DFT results

1. Nb$_2$Li$_{16}$ON$_8$ (R$\bar{3}$): DFT-r2SCAN density 2.74 g/cm³, cohesive energy 3.96 eV/atom
2. Mn$_2$Sr$_7$O$_{10}$ (R$\bar{3}$m): DFT-r2SCAN density 4.90 g/cm³, energy above competing phases 93 meV/atom, cohesive energy 5.24 eV/atom
3. Cu$_2$KRbF$_6$ (P4/nbm): DFT-r2SCAN density 4.43 g/cm³, energy above competing phases 0 meV/atom, cohesive energy 3.85 eV/atom
4. CrP$_2$O$_7$ (P2$_1$): DFT-r2SCAN density 3.04 g/cm³, energy above competing phases 10 meV/atom, cohesive energy 5.27 eV/atom
5. GaCo$_4$Mn$_2$Si (P4/mmm): DFT-r2SCAN density 8.27 g/cm³, energy above competing phases -7 meV/atom, cohesive energy 4.48 eV/atom, states at Fermi level 0.40 per eV per atom
6. ThK$_2$As$_2$ (P$\bar{3}$m1): DFT-PBE density 3.74 g/cm³, energy above competing phases 58 meV/atom, cohesive energy 3.54 eV/atom, states at Fermi level 0.38 per eV per atom
7. MoVC$_2$ (R$\bar{3}$m): DFT-PBE density 7.31 g/cm³, energy above competing phases 178 meV/atom, cohesive energy 7.00 eV/atom, states at Fermi level 0.58 per eV per atom
8. CrSbS (P2$_1$3): DFT-r2SCAN density 5.67 g/cm³, energy above competing phases 140 meV/atom, cohesive energy 3.47 eV/atom
9. ZrNiS$_2$ (P3m1): DFT-r2SCAN density 5.23 g/cm³, energy above competing phases -6 meV/atom, cohesive energy 5.44 eV/atom
10. OsIrB2 (P-6m2): DFT-r2SCAN density 15.96 g/cm³, energy above competing phases 41 meV/atom, cohesive energy 7.13 eV/atom, states at Fermi level 0.32 per eV per atom
11. BaPtGe2P (I4mm): DFT-r2SCAN density 8.12 g/cm³, cohesive energy 4.49 eV/atom, states at Fermi level 0.22 per eV per atom
12. Cr$_2$MnLiO$_6$ (R3): DFT-r2SCAN density 4.73 g/cm³, energy above competing phases 64 meV/atom, cohesive energy 5.09 eV/atom